First-principles data

crystal & space group & system & expt. & functional & result \\
\hline
LiAgB2S4 & I-4 & - & - & HSE & density 3.569 g/cm³; mean distance to the nearest neighbour 2.074 Å; lattice constant a 5.410 Å; lattice constant c 8.414 Å; mean distance from the Li site to its 4 nearest neighbours 2.452 Å \\
CdS & P63mc & - & CdS (wurtzite, P63mc): density 4.84 g/cm³ & HSE & density 4.696 g/cm³; mean distance to the nearest neighbour 2.550 Å; lattice constant a 4.164 Å; lattice constant c 54.42 Å; mean distance from the Cd site to its 4 nearest neighbours 2.550 Å \\
Y5OSe4 & I4/m, tetragonal & - & - & r²SCAN & density 5.870 g/cm³; mean distance to the nearest neighbour 2.631 Å; lattice constant a 8.821 Å; lattice constant c 5.646 Å; mean distance from the O site to its 4 nearest neighbours 2.442 Å \\
VTaSiC3 & P3m1, trigonal & - & - & r²SCAN & density 6.839 g/cm³; mean distance to the nearest neighbour 1.945 Å; lattice constant a 3.190 Å; lattice constant c 8.154 Å; mean distance from the Ta site to its 4 nearest neighbours 2.068 Å \\
Zr4SiCdC2 & P-6m2, hexagonal & - & - & r²SCAN & density 6.347 g/cm³; mean distance to the nearest neighbour 2.482 Å; lattice constant a 3.333 Å; lattice constant c 14.40 Å; mean distance from the Si site to its 6 nearest neighbours 2.854 Å \\
Co2PtAl4 & R3m & R3m order with 75% unlike pairs & - & r²SCAN & density 7.384 g/cm³; mean distance to the nearest neighbour 2.428 Å; lattice constant a 4.075 Å; lattice constant c 39.48 Å \\
CuNb2Sb3 & P-4m2, tetragonal & - & - & r²SCAN & density 8.577 g/cm³; mean distance to the nearest neighbour 2.791 Å; lattice constant a 3.762 Å; lattice constant c 8.409 Å; mean distance from the Nb site to its 9 nearest neighbours 2.883 Å \\
Ba2MgZnN & P4/mmm & - & - & r²SCAN & density 4.555 g/cm³; mean distance to the nearest neighbour 2.692 Å; lattice constant a 5.786 Å; lattice constant c 4.121 Å; mean distance from the Mg site to its 2 nearest neighbours 2.060 Å \\
Ni2Al & I4/mcm, tetragonal & - & - & r²SCAN & density 6.713 g/cm³; mean distance to the nearest neighbour 2.346 Å; lattice constant a 5.352 Å; lattice constant c 4.987 Å; mean distance from the Al site to its 10 nearest neighbours 2.403 Å \\
NiCo2Ir2ZnGa2 & P4mm, tetragonal & - & - & r²SCAN & density 12.75 g/cm³; mean distance to the nearest neighbour 2.486 Å; lattice constant a 4.152 Å; lattice constant c 5.785 Å; mean distance from the Ni site to its 14 nearest neighbours 2.691 Å \\
Co2Zn2Ni3 & R3m, rhombohedral & - & - & GGA-PBEsol & density 9.005 g/cm³; mean distance to the nearest neighbour 2.457 Å; lattice constant a 2.504 Å; lattice constant c 43.25 Å; mean distance from the Zn site to its 12 nearest neighbours 2.579 Å \\
Hf2TaWCr8 & P-4m2, tetragonal & - & - & r²SCAN & density 11.32 g/cm³; mean distance to the nearest neighbour 2.584 Å; lattice constant a 4.906 Å; lattice constant c 6.934 Å; mean distance from the W site to its 16 nearest neighbours 2.902 Å \\
HgIn2PbI3Cl & P-1, triclinic & P1 configuration, 47% heteroatomic pairs & - & r²SCAN & density 5.875 g/cm³; mean distance to the nearest neighbour 3.139 Å; lattice constant a 7.225 Å; lattice constant b 9.112 Å; lattice constant c 10.27 Å \\
MnNi3Cu3 & I4mm & - & - & GGA-PBEsol & density 9.066 g/cm³; mean distance to the nearest neighbour 2.465 Å; lattice constant a 2.494 Å; lattice constant c 24.84 Å; mean distance from the Mn site to its 12 nearest neighbours 2.542 Å \\
Cd4SnS2Se3 & R-3m, rhombohedral & - & - & r²SCAN & density 6.348 g/cm³; mean distance to the nearest neighbour 2.807 Å; lattice constant a 4.005 Å; lattice constant c 49.12 Å; mean distance from the Cd site to its 6 nearest neighbours 2.807 Å \\
RhNi5Cu4 & P4/mmm & - & - & GGA-PBEsol & density 9.733 g/cm³; mean distance to the nearest neighbour 2.482 Å; lattice constant a 2.527 Å; lattice constant c 17.38 Å; mean distance from the Rh site to its 12 nearest neighbours 2.541 Å \\
CdHgSe2 & P3m1, trigonal & - & - & r²SCAN & density 6.667 g/cm³; mean distance to the nearest neighbour 2.667 Å; lattice constant a 4.362 Å; lattice constant c 28.47 Å; mean distance from the Hg site to its 4 nearest neighbours 2.679 Å \\
C6H3I2NSe3 & P-1, triclinic & - & - & HSE06+D3 & density 3.296 g/cm³; mean distance to the nearest neighbour 1.478 Å; lattice constant a 7.314 Å; lattice constant b 8.393 Å; lattice constant c 10.64 Å; mean distance from the Se site to its first shell of neighbours 1.750 Å \\
ScNbMnFe & P-43m, cubic & - & - & GGA-PBEsol & density 7.263 g/cm³; mean distance to the nearest neighbour 2.591 Å; lattice constant a 6.104 Å \\
C6H8N2Se2 & P21/c, monoclinic & - & - & r2SCAN+D3(BJ) & density 2.170 g/cm³; mean distance to the nearest neighbour 1.287 Å; lattice constant a 3.757 Å; lattice constant b 12.16 Å; lattice constant c 8.931 Å; β of the conventional cell 93.75 ° \\
MoRu5 & Cmmm, orthorhombic & - & - & r²SCAN & density 11.99 g/cm³; mean distance to the nearest neighbour 2.672 Å; lattice constant a 3.805 Å; lattice constant b 11.51 Å; lattice constant c 3.804 Å; mean distance from the Ru site to its 12 nearest neighbours 2.695 Å \\
W3VS6Se2 & P3m1, trigonal & - & - & rVV10 & density 6.897 g/cm³; mean distance to the nearest neighbour 2.447 Å; lattice constant a 3.247 Å; lattice constant c 25.12 Å; mean distance from the V site to its 6 nearest neighbours 2.440 Å \\
SrPtF6 & Fm-3m & +4.5% biaxial strain in the (001) plane & - & HSE & density 3.722 g/cm³; mean distance to the nearest neighbour 1.998 Å; shortest distance from Sr to its first shell of neighbours 2.372 Å; longest distance from Sr to its first shell of neighbours 2.580 Å; strain normal to the (001) plane -0.743 % \\
NbW4PtAl2 & Pm, monoclinic & - & - & r²SCAN & density 14.28 g/cm³; mean distance to the nearest neighbour 2.547 Å; lattice constant a 4.914 Å; lattice constant b 5.004 Å; lattice constant c 5.094 Å; β of the conventional cell 90.10 ° \\